Compound	Space group	Method	Result	experimental value
BaZrWN4	Pnma	r²SCAN	density ρ 6.36 g/cm^3; energy above the lowest-energy combination of other phases -37 meV per atom; E_coh 6.21 eV atom⁻¹	-
LaAu₃Zn₅	Cmcm	r²SCAN	density ρ 10.28 g/cm^3; energy above the lowest-energy combination of other phases 46 meV per atom; E_coh 2.82 eV atom⁻¹; N(E_F) 0.36 per eV per atom	-
BiCoGeO₅	P2₁/c	r2SCAN+U+rVV10	density ρ 7.94 g/cm^3; energy above the lowest-energy combination of other phases 29 meV per atom	-
Nb₃Fe₈Zn	P3m1	r²SCAN	density ρ 8.17 g/cm^3; energy above the lowest-energy combination of other phases 19 meV per atom; E_coh 4.87 eV atom⁻¹; N(E_F) 0.66 per eV per atom	-
TiSi2O5	P1	r2SCAN+U	density ρ 2.85 g/cm^3; energy above the lowest-energy combination of other phases 71 meV per atom	-
PbZr₃O₂	C2/m	r2SCAN+rVV10	density ρ 8.05 g/cm^3; energy above the lowest-energy combination of other phases 146 meV per atom; E_coh 6.43 eV atom⁻¹; N(E_F) 0.39 per eV per atom	-
Mn2HfSe4	P21/m	r2SCAN+rVV10	density ρ 6.53 g/cm^3; energy above the lowest-energy combination of other phases 5 meV per atom; E_coh 4.68 eV atom⁻¹	-
ZrRu₂O₅	C2/c	r²SCAN	density ρ 6.79 g/cm^3; energy above the lowest-energy combination of other phases 172 meV per atom; E_coh 5.96 eV atom⁻¹	-
Cu3SnO4	Pnnm	r2SCAN+rVV10	density ρ 6.28 g/cm^3; energy above the lowest-energy combination of other phases 66 meV per atom; E_coh 4.48 eV atom⁻¹	-
SrMn₂PtTe₆	Pm	r²SCAN	density ρ 6.34 g/cm^3; energy above the lowest-energy combination of other phases 81 meV per atom; E_coh 3.45 eV atom⁻¹; N(E_F) 0.19 per eV per atom	-
Mg₃Co₉Si₁₆O₃₉(CN)F₉	P1	r2SCAN+U+rVV10	density ρ 3.38 g/cm^3; energy above the lowest-energy combination of other phases 42 meV per atom	-
BeCN₂	Cmc2₁	r²SCAN	density ρ 2.70 g/cm^3; energy above the lowest-energy combination of other phases -82 meV per atom; E_coh 5.84 eV atom⁻¹	-
PrTm₄OsTe₄	Cm	r2SCAN+rVV10	density ρ 8.76 g/cm^3; N(E_F) 0.254 per eV per atom	-
orthorhombic YAlO₃	-	r²SCAN	density ρ 5.35 g/cm^3; energy above the lowest-energy combination of other phases -2 meV per atom; E_coh 6.88 eV atom⁻¹	density 5.35 g/cm³ (perovskite, from unit-cell volume)
PtIn₂GeS₅	Cmcm	r2SCAN+rVV10	density ρ 5.91 g/cm^3; energy above the lowest-energy combination of other phases 117 meV per atom; E_coh 3.99 eV atom⁻¹	-
GaHfSbO₆	P2₁	r2SCAN+rVV10	density ρ 7.77 g/cm^3; energy above the lowest-energy combination of other phases 40 meV per atom; E_coh 5.79 eV atom⁻¹	-